{"compound": "LaCO", "space_group": "C2/m, no. 12", "method": "G0W0 from r²SCAN", "computed fundamental band gap from G₀W₀ [eV]": 5.12}